Computed values

According to r2SCAN+rVV10, Na5Tm4Si4O16F in I-4 has a formation enthalpy of -3.28 eV/atom.